- WNbSe2Te2 (space group P3m1): LDA (remark: doubtful: it includes the strain energy of another functional's geometry) enthalpy of formation -0.49 eV atom⁻¹
- GeTiO4 (space group Cmmm, #65): PBEsol enthalpy of formation -2.46 eV atom⁻¹
- AuPdSn2 (space group P-3m1, #164): PET-OMAD-S (machine-learned potential) enthalpy of formation -0.40 eV atom⁻¹
- AgCdVF6 (space group P-31c): PBE+U enthalpy of formation -2.51 eV atom⁻¹